DFT results

[PET-MAD-S 1.6 (machine-learned potential)] Ba1 Ca2 Sn2 Sr1 in Pmn2_1, No. 31: ΔHf = -0.82 eV/atom
[DFT-PBEsol] Al2 S1 Se2 in Imm2, No. 44: softest optical mode frequency at q = 0 (negative if unstable) = 84.84 1/cm, ⟨ε∞⟩ = 5.795, lattice thermal conductivity (κxx + κyy + κzz)/3 at 300 K = 9.545 W/mK, average κL at 300 K (isotopically pure) = 9.884 W/mK, long-wavelength index of refraction (isotropic average) = 2.407
[DFT-PBEsol] Ga4 In1 Sb5 in Imm2, No. 44: ΔHf = -0.10 eV/atom
[DFT-PBEsol] zircon-type lutetium orthovanadate in I4_1/amd, No. 141, +2.4% biaxial strain in the (001) plane, other dimensions held: softest optical mode frequency at q = 0 (negative if unstable) = 97.30 1/cm